DFT results

| compound | space group | case | functional | remark | result |
|---|---|---|---|---|---|
| B2 RhGa | - | - | DFT-r2SCAN | - | electronic density of states near the Fermi level (within about 0.2 eV) 0.384 states/eV per atom; ⟨vF⟩ 4.770 10⁵ m/s |
| Ta3W4Mo(110) surface | P4/mmm, no. 123 | 6.8 Å film | DFT-PBEsol | doubtful | electronic density of states near the Fermi level (within about 0.2 eV) 0.918 states/eV per atom |
| ZrNiSi | I4/mmm, no. 139 | - | DFT-PBEsol | - | electronic density of states near the Fermi level (within about 0.2 eV) 0.680 states/eV per atom |
| Ag3Sn | - | film, in (0001) orientation,, about 7 Å thick, with Bi for the outermost Sn | LDA (VWN) | doubtful | electronic density of states near the Fermi level (within about 0.2 eV) 0.330 states/eV per atom |
| SnAu(110) surface | Pm-3m, no. 221 | 7.4 Å film | DFT (LDA) | - | electronic density of states near the Fermi level (within about 0.2 eV) 0.476 states/eV per atom |
| AgCuSb(100) surface | P4/nmm, no. 129 | 12.5 Å film | vdW-DF3-opt2 | - | electronic density of states near the Fermi level (within about 0.2 eV) 0.355 states/eV per atom |
| BaAuSn | P-6m2 | - | DFT-HSE06 | - | electronic density of states near the Fermi level (within about 0.2 eV) 0.391 states/eV per atom; ⟨vF⟩ 5.982 10⁵ m/s |
| Ba2CaTaO6(010) surface | C2/m, no. 12 | 5.9 Å film | DFT-HSE06 | - | electronic density of states near the Fermi level (within about 0.2 eV) 0.696 states/eV per atom |
| LaPtGa3(100) surface | I4mm, no. 107 | 10.8 Å film | r²SCAN+SOC | - | electronic density of states near the Fermi level (within about 0.2 eV) 0.549 states/eV per atom |
| ZrIn2 | - | film, in (001) orientation,, about 14 Å thick | DFT-r2SCAN | - | electronic density of states near the Fermi level (within about 0.2 eV) 0.365 states/eV per atom |
| Sc4RuZnGa2(10-10) surface | R-3m, no. 166 | 5.3 Å film | DFT-r2SCAN | - | electronic density of states near the Fermi level (within about 0.2 eV) 0.646 states/eV per atom |
| TaNbWRu(110) surface | F-43m, no. 216 | 4.5 Å film | WC | - | electronic density of states near the Fermi level (within about 0.2 eV) 1.062 states/eV per atom |
| HfPd2P2 | P-3m1 | (11-20) surface, 5.8 Å film | DFT (LDA) | - | electronic density of states near the Fermi level (within about 0.2 eV) 0.499 states/eV per atom |
| B19′ NiTi(001) surface | - | 4.6 Å film | HSE12s | - | electronic density of states near the Fermi level (within about 0.2 eV) 0.514 states/eV per atom |
| ScPdNiGa | F-43m, no. 216 | - | DFT-r2SCAN | - | electronic density of states near the Fermi level (within about 0.2 eV) 0.524 states/eV per atom; ⟨vF⟩ 5.623 10⁵ m/s |
| Ti3S | Cmcm, no. 63 | - | DFT (LDA) | - | electronic density of states near the Fermi level (within about 0.2 eV) 0.798 states/eV per atom |
| TaPt | P4/mmm | (101) surface, 18.4 Å film | DFT (LDA) | - | electronic density of states near the Fermi level (within about 0.2 eV) 0.714 states/eV per atom |
| PdGa3Sn | P21/m | - | MS1 | - | electronic density of states near the Fermi level (within about 0.2 eV) 0.321 states/eV per atom |
| Zr4NiGe(100) surface | I422, no. 97 | 13.0 Å film | DFT-r2SCAN | - | electronic density of states near the Fermi level (within about 0.2 eV) 1.128 states/eV per atom |
| WB | - | film, in (100) orientation,, about 10 Å thick, with Fe for the outermost W | DFT-r2SCAN | - | electronic density of states near the Fermi level (within about 0.2 eV) 0.374 states/eV per atom; near-EF spin polarization -18.42 %; largest on-site spin moment 2.501 μB |
| Ba2Au2Sn(100) surface | Immm, no. 71 | 9.5 Å film | HSEsol | doubtful | electronic density of states near the Fermi level (within about 0.2 eV) 0.419 states/eV per atom |
| AuCu3Al2(001) surface | I41/amd, no. 141 | 23.0 Å film | BLYP | doubtful | electronic density of states near the Fermi level (within about 0.2 eV) 0.247 states/eV per atom |
| ScZrN2(11-20) surface | R-3m, no. 166 | 9.6 Å film | DFT-r2SCAN | doubtful | electronic density of states near the Fermi level (within about 0.2 eV) 0.372 states/eV per atom |
| Y5Pd4Ga(110) surface | P4/mmm, no. 123 | 4.9 Å film | DFT-r2SCAN | - | electronic density of states near the Fermi level (within about 0.2 eV) 0.720 states/eV per atom |
| Ti2VGe2 | P4/mbm | (101) surface, 9.3 Å film | DFT-PBEsol | - | electronic density of states near the Fermi level (within about 0.2 eV) 0.780 states/eV per atom |
| BaMg2AgSi(100) surface | I4mm, no. 107 | 6.8 Å film | DFT (LDA) | - | electronic density of states near the Fermi level (within about 0.2 eV) 0.644 states/eV per atom |
| Ba2AuO4(001) surface | I4/mmm, no. 139 | 19.3 Å film | DFT-PBEsol | - | electronic density of states near the Fermi level (within about 0.2 eV) 0.137 states/eV per atom |
| Mn2Zn5 | - | film, in (001) orientation,, about 10 Å thick ({11-23} on the underlying hexagonal axes), with Fe for the outermost Mn | DFT-HSE06 | - | electronic density of states near the Fermi level (within about 0.2 eV) 0.295 states/eV per atom; near-EF spin polarization -13.64 %; largest on-site spin moment 4.039 μB |
| CsCuF3(100) surface | P4/mbm, no. 127 | 6.4 Å film | DFT-PBEsol | - | electronic density of states near the Fermi level (within about 0.2 eV) 0.197 states/eV per atom; near-EF spin polarization 5.92 %; largest on-site spin moment 0.158 μB |
| Ge3Te4 | R-3m, no. 166 | two-dimensional structure, 2 layers | DFT-r2SCAN | doubtful | electronic density of states near the Fermi level (within about 0.2 eV) 0.566 states/eV per atom |
| ordered Hf0.8Zr0.2C(110) surface | I4/mmm, no. 139 | 6.9 Å film | HSE12s | - | electronic density of states near the Fermi level (within about 0.2 eV) 0.085 states/eV per atom |
| W5Mo4(100) surface | C2/m, no. 12 | 4.7 Å film | DFT-HSE06 | - | electronic density of states near the Fermi level (within about 0.2 eV) 0.860 states/eV per atom |